Crystal	Symmetry	Case	Method	Result
coesite (SiO2)	C2/c	+2.4% biaxial strain in the (100) plane	PET-OMAD-S (machine-learned potential)	elastic strain energy 7.800 meV/atom; direction-averaged in-plane stress σip (positive for tension) 4.268 GPa
Ba3STe2	I4/mmm	-	DFT-HSE06	calculated smallest valence-to-conduction band gap at the same k-point 2.321 eV